{"compound": "Na2CuV2O8", "space_group": "P2_1, #4", "method": "r²SCAN+U", "calculated band gap [eV]": 1.2}
{"compound": "K2PdS", "space_group": "P3_121, #152", "method": "hybrid DFT (HSE06)", "calculated band gap [eV]": 1.6}
{"compound": "Pt2GeSi", "space_group": "P21/m", "method": "DFT (r2SCAN)", "calculated band gap [eV]": 0.0}
{"compound": "SnSb2O6(OH)2", "space_group": "C2/m, #12", "method": "hybrid DFT (HSE06)", "calculated band gap [eV]": 2.5}